Simulation summary

Calculations on CdMe2 adsorbed on hydroxylated α-Al2O3(0001), with 15.3 bridging OH per nm² (adsorbed without dissociation, 0.73/nm²) with r2SCAN+rVV10 (remark: not checked against measurements) yield an adsorption energy (negative if bound) of -0.79 eV.
With r2SCAN+rVV10, we obtain for the band of the Si-N stretch of NH2 bonded to Hf and Si (one mode per cell) at the reacting site after the step N-H* + HfCl4 → N-HfCl3* + HCl on (2×1)-reconstructed Si(100) surface with each dimer capped by one NH2 and one H and all NH2 on the same side of the row (cell area 1.2 nm²) (remark: not checked against measurements; this method's intensities are noisy on Si and Ge, and weak ones by twofold or more; the product may have lower forms) an infrared intensity (per cell, field normal to the surface) of 15 km/mol.
With B3LYP-D4/C-PCM, we obtain for the first transition state in the aqueous cleavage of the Si-O bond of Si(OSiH3)2(CH3)-OSiH3 (a cluster model of a low-k organosilicate) by HF with H3PO4 (3 further explicit waters, etchant at 1 mol/L, its parts already together, associative path; at this point: Si-F forms and H transfer) a Si-O distance (bond to the leaving group) of 1.713 Å, a magnitude of the imaginary frequency of 120 cm-1, a Si-F distance (forming bond) of 2.247 Å and an angle between the forming bond and the bond to the leaving group of 175 degrees.
Calculations on an H atom (neighbours Ga at 1.64 Å (which has 3 O), In at 1.97 Å (4 O); nearest O at 2.59 and 2.71 Å) at an O vacancy holding two H (charge +2; as one H on metal and a hydroxyl; the missing O was bonded to 2 In and 1 Ga; nearest metals Ga at 1.7 Å, In at 2.0 Å, In at 2.4 Å, Ga at 3.3 Å and Zn at 3.8 Å) in amorphous InGaZnO4 of low density (4.75 g/cm³) with HSE06 on r2SCAN geometries (remark: such values missed their lab check, which had only other elements; a learned potential made the glass) yield a quadrupole coupling C_Q of ²H of 0.084 MHz and a field-gradient asymmetry η of 0.03.
With r2SCAN+rVV10//rev-vdW-DF2, we obtain for the reaction Ru(Me-amd)2* + O* → Ru(CH3NC(CH3)NCH2)(Me-amd)* + OH* on Ru(0001) (Me-amd: N,N'-dimethylacetamidinate) (remark: this method puts whole depositions too far uphill) a reaction energy (each species adsorbed separately) of 0.34 eV.
With DD-PBE0 on HSE06 geometries, we obtain for the B–vacancy complex (BSi–VO) in low quartz (SiO2) (charge 0, spin 1/2, about C1 symmetry, nucleus: O with 1 B at 1.36 Å and 1 Si at 1.62 Å, 3.55 Å from the atom with the most spin) an isotropic ¹⁷O hyperfine coupling a of -6.58 MHz, an axial ¹⁷O hyperfine coupling b (A∥ = a + 2b) of -1.48 MHz, a quadrupole coupling eQVzz/h of ¹⁷O of -5.97 MHz and a net spin on the atom (in its Voronoi cell) of 0.015 electrons.
Calculations on Hf on Cd's site in zinc-blende CdS [F-43m] with r2SCAN with HSE06 band edges (remark: a further charge may be stable) yield a highest stable charge of 2 e and a lowest stable charge of 0.00 e.
With transition-state theory on HSE06-D3(BJ)//r2SCAN+rVV10, we obtain for the reaction HfCl4 → HfCl3* + Cl* at a full inhibitor layer of acetic acid (bound by AcOH + OH* → C2H3O2* + H2O; 6.7 per nm²) on amorphous HfO2 with 6.7 OH/nm² (10 Pa gas pressure, 1.19 nm² cell) (remark: not checked against measurements; from a constrained structure, not a true saddle; one patch of a glass that a learned potential made; other bonds change too; the final products' energy is unknown; with estimated vibrations) a log10 of the net rate per site in s⁻¹, ignoring competing reactions (150 °C) of -38.3, a log10 of the net rate per site in s⁻¹, ignoring competing reactions (250 °C) of -28.6 and a log10 of the net rate per site in s⁻¹, ignoring competing reactions (350 °C) of -23.7.